Q: What does r2SCAN+rVV10 give for H2S adsorbed on hydroxylated monoclinic ZrO2(-111), with 2.3 terminal OH, 2.3 bridging OH and 2.3 H2O per nm² (coverage 0.75 per nm², intact)?
A: The shortest bond from adsorbate S to surface Zr is 2.91 Å, the shortest hydrogen bond (S-H···O, from the adsorbate's H to the acceptor) is 2.18 Å and the largest change in S-H bond length on adsorption is 0.008 Å.